First-principles data

(10-10)-oriented Y3Sb2S surface in P-3m1, #164, d_slab = 14.4 Å by HSE03 (remark: doubtful: it includes the strain energy of another functional's geometry) => E_surf 1.35 J/m²